Simulation summary

At the ωB97M-V/C-PCM//B3LYP-D4 level, the Ge wet-etch step modeled by Ge-Ge cleavage of the Ge(GeH3)(OH)2-GeH3 cluster with HF in water (with 2 extra water molecules treated explicitly, 1 mol L⁻¹ etchant, direct pathway involving no adduct) (remark: this method missed its lab check) shows a ΔG(separated reactants → reactant complex) at 25 °C of 16.7 kJ/mol, a Gibbs energy of the first transition state relative to the separated reactants, Ge-F forms, Ge-Ge breaks and 2 H transfers, 25 °C of 149.8 kJ/mol, a Gibbs free energy of the intermediate (bond cleaved, new group on the central atom) relative to the separated reactants at 25 °C of 138.5 kJ/mol and a G(product complex) − G(separated reactants) at 25 °C of 1.5 kJ/mol.